gas-phase dissociative ionization e⁻ + V(NEtMe)2 → V(NEtMe)⁺ (rearranged) + NEtMe + 2 e⁻ by r2SCAN-D4//ωB97X-D3(BJ) (remark: not checked against measurements) => thermodynamic energy threshold E_thr at 0 K 8.90 eV
amorphous InGaZnO4 of low density (5.53 g/cm³), O atom (bonded to 4 In at 2.08 to 2.34 Å), defect-free, quenched sample 1 by r2SCAN meta-GGA (remark: such values missed their lab check; a learned potential made the glass) => ¹⁷O quadrupolar coupling constant C_Q 2.40 MHz, asymmetry parameter η of the electric field gradient tensor 0.15
TiN(111) slab with NH groups filling all the positions that would continue the N sublattice, reaction N-H* + MoO2Cl2 → N-MoO2Cl* + HCl, 0.93 nm² cell by r2SCAN+rVV10 (remark: this method missed its lab check on barriers) => transition-state energy relative to the separated reactants 0.14 eV
gaseous Mn(MeCp)(CO), name: carbonyl(methylcyclopentadienyl)manganese by binary-encounter-Bethe (BEB) theory on Hartree-Fock orbitals with an ωB97M-V threshold (remark: not checked against measurements; Hartree-Fock's electronic state may differ from DFT's) => kiz (Maxwellian, Te = 2 eV) 1e-15 m³/s, kiz (Maxwellian, Te = 3 eV) 5.6e-15 m³/s, kiz (Maxwellian, Te = 5 eV) 2.8e-14 m³/s, kiz (Maxwellian, Te = 10 eV) 1.3e-13 m³/s
gaseous ReI3⁺, cation of: rhenium triiodide by ωB97M-V//ωB97X-D3(BJ) => spin multiplicity of the ground state 4
CdTe (No. 216), Cd-site Zn at the (111) ISF, charge 0 by HSE06 on r2SCAN geometries (remark: not checked against measurements) => ΔE_seg (site adjacent to the fault plane, nearest position, negative = segregation favored) 0.009 eV, segregation energy at the lowest-energy site near the fault (negative = bound) 0.002 eV
PdCu3 (No. 221), shear displacement of 1/6[11-2] across the (111) slip plane, between atomic planes 2.12 Å apart by r2SCAN meta-GGA (remark: not checked against measurements) => unstable SFE with out-of-plane relaxation only 185 mJ/m², fractional slip displacement at the energy maximum, relaxed only along the plane normal 0.57, maximum restoring stress, relaxation along the plane normal only 3.44 GPa, γ-surface energy at the full slip vector, atoms relaxed only perpendicular to the slip plane 127 mJ/m²
amorphous multicomponent oxide with In, Ga and Zn cations in a mole ratio of 2:1:2, In atom (neighbours O at 2.10, 2.12, 2.15, 2.24 and 2.32 Å; nearest metal Zn at 2.99 Å; 3.68 Å from the defect) at interstitial H (charge 0; as H on metal; nearest metals Zn at 1.7 Å, Zn at 1.8 Å, In at 2.9 Å, In at 3.3 Å and In at 3.5 Å) by r2SCAN meta-GGA (remark: a learned potential made the glass; the structure isn't a minimum in HSE06; this method's Ga and In couplings were 30 to 70% too small in two measured radicals; the isotropic part lacks core polarization; this form is never the stable one in HSE06) => ¹¹⁵In isotropic hyperfine coupling constant -40.3 MHz, smallest-magnitude eigenvalue of the In-115 hyperfine matrix -39.5 MHz, principal value of A(¹¹⁵In) with the second-largest magnitude -40.3 MHz, largest-magnitude principal value of the ¹¹⁵In hyperfine tensor -41.1 MHz
unsupported 5-cation-layer (111) slab cleaved from ferroelectric o-HfO2 (Pca21), polar axis c, at +3% biaxial strain, with 1 × (OH⁻ added on the positive face and H⁺ added on the negative face) per 48 Å² cell by r2SCAN+rVV10 (remark: not checked against measurements; sensitive to the arrangement of H; the k-mesh can miss a band edge) => ionization potential E_vac − E_VBM at the positively polarized surface 6.91 eV, IP on the negative side of the polarization 6.04 eV, EA (positive polar face) 2.37 eV, electron affinity χ of the negatively poled surface 1.49 eV, computed energy gap (counting any surface states) 4.55 eV
Si0.5Ge0.5(100)-(2×1):H surface (one H on each dimer atom) with 3.3 O per nm² then adsorbed, 1.23 nm² cell by r2SCAN+rVV10 (remark: a rebuilt layer, which a real surface needn't reach; from a provisional projection; one random arrangement of the alloy) => ⟨ICOHP⟩ before modification (intact back bonds to Ge and Si, surface Si receiving 1 added O) -5.42 eV, mean ICOHP of the retained back-bonds between surface Si bound to 1 newly introduced O and its Ge and Si neighbours, following modification -5.61 eV
tetragonal (P42/nmc) ZrO2 with Ga on 6.25% of the cation sites and Ta on 6.25% of the cation sites, stress-free, one quasi-random Zr28Ga2Ta2O64 cell by r2SCAN+rVV10 (remark: not checked against measurements) => computed energy gap (counting any defect levels) 4.31 eV
gas-phase reaction Cu(dmp)2 → Cu(dmp) + dmp, dmp: 3-dimethylaminopropyl by ωB97M-V//PBE0-D3(BJ) (remark: not checked against measurements) => BDE_298 203.2 kJ mol⁻¹, Gibbs free energy of reaction at 298 K and 1 bar 135 kJ mol⁻¹, Gibbs free energy of reaction at 500 K and 1 bar 88 kJ mol⁻¹, Gibbs free energy of reaction at 700 K and 1 bar 41 kJ mol⁻¹
Co adatom on free-standing 1L 1H-MoSe2 with one top-face Se atom exchanged for O by RPBE on r2SCAN+rVV10 geometries (remark: not checked against measurements; assumes that the spin changes freely) => ΔE‡ for downward passage through the sheet, relative to the landing site on the upper face 1.45 eV, through-sheet diffusion barrier from below, starting at the landing site 1.74 eV
Ir(111) with a quarter monolayer of O adsorbed at fcc hollows in a (2×2) pattern, F atom (in C4F5; bonded to C; F-C 1.37 Å; one of 4 alike) of reacted hexafluorobutadiene (split into F (on Ir) and C4F5 (on Ir and O)), coverage 0.98 per nm² by PBEsol ΔSCF on r2SCAN+rVV10 geometries (remark: its lab check passed, but had no case like this; other products may be lower) => binding energy Eb of the fluorine 1s level with respect to the Fermi energy after calibration to one experimental line 685.24 eV
the reaction AlHBr2* → AlBr2* + H* on W(110) by r2SCAN+rVV10//rev-vdW-DF2 (remark: this method puts whole depositions too far uphill; a bond is so stretched that an adsorbate may be little more than its pieces) => reaction energy E_rxn, non-interacting separate adsorbates -0.53 eV
baddeleyite (ZrO2), substitutional Ba impurity at the Zr site (Ba_Zr), in the growth that favours it most, with chemical potentials relative to the elements of -5.63 eV for Ba and -9.04 eV for Zr by r2SCAN with HSE06 band edges (remark: not converged with the cell's size; not checked against measurements) => defect formation energy of the +2 charge state for EF at the valence band edge 4.54 eV, defect formation energy of the +1 charge state for EF at the valence band edge 4.70 eV, defect formation energy of the 0 charge state for EF at the valence band edge 5.79 eV, defect formation energy of the -2 charge state for EF at the valence band edge 8.42 eV, midgap formation energy 3.21 eV